At the optB88-vdW level, Heusler ZrPd2In (remark: without LO-TO splitting) shows a highest Γ-point phonon frequency of 163 1/cm. According to SOGGA, Cd4BeSeTe4 (I-4m2) has a formation energy of -0.32 eV/atom. According to r²SCAN, Ga3VO7 (R3m) (+2% biaxial strain parallel to (11-20)) has a theoretical bandgap energy of 3.68 eV. At the BLYP level, SrYNO (P4/mmm) (remark: without LO-TO splitting) shows a highest Γ-point phonon frequency of 417 1/cm. According to MACE-MPA-0 (machine-learned potential), Cd4Bi6O13 (Amm2) (remark: without LO-TO splitting) has a highest Γ-point phonon frequency of 666 1/cm. According to PET-MAD-S 1.6 (machine-learned potential), Na2CdSiS3Te (Cm) has a volume of 25.3 Å^3/atom. According to PBEsol, Hg3Te2F2 (I213) has a volume of 25.1 Å^3/atom. According to PET-OMat-S+D3(BJ) (machine-learned potential), AlIn3S6 (Cm) has a formation energy of -0.72 eV/atom. According to HSE06, HfTiPd (P4/nmm) has a formation energy of -0.53 eV/atom. According to r²SCAN, RbLi7O4 (P-43m) has a volume of 10.5 Å^3/atom. At the HSE06 level, As2OSeS (P1) (remark: doubtful: the cells may differ in a second way, such as a distortion that only some of them made, so their differences needn't come from the stated change) shows a theoretical smallest direct gap of 2.560 eV. At the PET-MAD-S 1.6 (machine-learned potential) level, Na3Bi2SbTe6 (C2/m) shows a volume of 32.7 Å^3/atom. At the vdW-DF-cx level, YAlN2 (P3m1) (remark: doubtful: it includes the strain energy of another functional's geometry) shows a formation energy of -1.54 eV/atom. At the r²SCAN level, Ca3BPO3 (P63/mmc) (remark: without LO-TO splitting) shows a highest Γ-point phonon frequency of 1308 1/cm. At the r²SCAN level, MgZnSSe (Pmm2) (pressurized to 1 GPa) shows an orientation-averaged phonon thermal conductivity at 300 K of 16.07 W/m-K and an isotopically pure lattice thermal conductivity κ_pure at 300 K, averaged over x, y and z of 17.05 W/m-K. According to PBEsol, Nb2W3Mo4 (P-3m1) (+0.5% biaxial strain parallel to (0001)) has a density of states within about 0.2 eV of the Fermi energy of 0.506 states/eV per atom, an energy relative to the unstrained structure of 1.072 meV/atom and a mean biaxial stress (tension positive) of 1.972 GPa.